First-principles data

Zr2(CN2)N2 (space group Immm) by r2SCAN → bulk modulus K 137 GPa
monoclinic lanthanum tantalate by HSE06 → computed smallest direct band-gap energy Eg,dir 5.24 eV, ρ 7.79 g/cm^3, formation energy ΔEcp relative to the most competing phases -54 meV atom⁻¹
Zn2SbN3 (space group Imm2) by r²SCAN+rVV10 → ρ 6.38 g/cm^3, formation energy ΔEcp relative to the most competing phases 44 meV atom⁻¹, cohesive energy Ec 3.44 eV/atom
Cu9O4 (space group R-3m) by r2SCAN → heat of formation -0.32 eV/atom
Nb11MnSi24 (space group C222) by PBEsol → total magnetic moment per atom 0.00 μ_B/atom
ThCo3Si2 (space group P6/mmm) by r2SCAN → heat of formation -0.54 eV/atom
La2Be29Si4 (space group P321) by r2SCAN → total magnetic moment per atom 0.00 μ_B/atom
Pt7Sn3 (space group C2/m) by r2SCAN → mean atomic volume 16.9 Å³ per atom
AcTiO3 (space group Pm-3m) by r2SCAN (remark: the magnetic order is undecided) → total magnetic moment per atom 0.00 μ_B/atom
Li6Zn2P (space group P-3m1) by r2SCAN → ρ 2.69 g/cm^3, formation energy ΔEcp relative to the most competing phases 24 meV atom⁻¹, cohesive energy Ec 2.18 eV/atom, density of states at the Fermi level 0.14 per eV per atom
half-Heusler ScRhTe(100) surface by r²SCAN+rVV10 → surface energy 1.40 J/m^2
Pb4PtIr3O14 (space group R-3m), neutral O monovacancy by r2SCAN → change in total cell magnetization due to one vacancy 0.00 μB
Nb3GaSi5 (space group Cmcm) by r2SCAN → computed energy band gap 0.00 eV
RbSc7Ta2B16O2 (space group P2/m) by r²SCAN+rVV10 → mean atomic volume 10.3 Å³ per atom
Zr(TeO3)2 (space group P2_1/c) by r2SCAN → ε_elec from r2SCAN 3.72
TiTaFeCoAs2 (space group Pmm2) by r2SCAN → bulk modulus K 193 GPa
Ta6V13WS38 (space group P-3) by r2SCAN → modulus of rigidity 32 GPa, Young's modulus of elasticity 76 GPa
LiNd3CuTa(Te2O6)(SO4)4(TeO3)2 (space group P1) by r²SCAN+U (remark: 4f moments left out) → total magnetic moment per atom 0.00 μ_B/atom
LaReB4(100) surface (space group Pbam) by r²SCAN+rVV10 → E_vac − EF 3.83 eV
Sc5RuS4 (space group I4/m) by r2SCAN (remark: the magnetic order is undecided) → site magnetic moment (max.) 0.17 μB, magnetization 0.00 T, absolute spin polarisation at the Fermi level 0.00 %, energy of the lowest non-ferromagnetic order relative to the ferromagnetic state -1 meV per magnetic atom
copper(II) chromate (CuCrO4) (space group P2_1/m) by r²SCAN+rVV10 → heat of formation -1.48 eV/atom
Cs2PbHf2O6 (space group I4/mmm) by r2SCAN → modulus of rigidity 31 GPa, Young's modulus of elasticity 80 GPa
CuGaAl2As2S2 (space group P-4m2) by r2SCAN → total magnetic moment per atom 0.00 μ_B/atom
cesium nitrate (CsNO3) (space group Pnma), (011)-oriented surface by r²SCAN+rVV10 → surface energy 0.26 J/m^2